Computed values

Compound & Case & Theory & Remark & Result \\
\hline
a free-standing (010) film of 6 cation layers cut from polar orthorhombic (Pca21) HfO2 & polar axis c, at +1.5% biaxial strain, bare & HSE06 on r2SCAN+rVV10 geometries & not checked against measurements; it may have no barrier to the lower form; only metastable; the k-mesh can miss a band edge & ionization energy averaged over both surfaces 8.15 eV; electron affinity averaged over both surfaces 2.86 eV; computed E$_g$ (counting any surface states) 5.29 eV \\
freestanding (111)-oriented ZrO$_2$ thin film 3 cation layers thick, cut from the ferroelectric orthorhombic Pca2_1 phase & bare slab, polar direction along c & HSE06 on r2SCAN+rVV10 geometries & this method missed its lab check; the k-mesh can miss a band edge & depth of the bulk valence band maximum below the vacuum level of the positive polar face 7.60 eV; E$_{vac}$ − E$_{VBM}$(bulk) at the negative polar surface 8.45 eV \\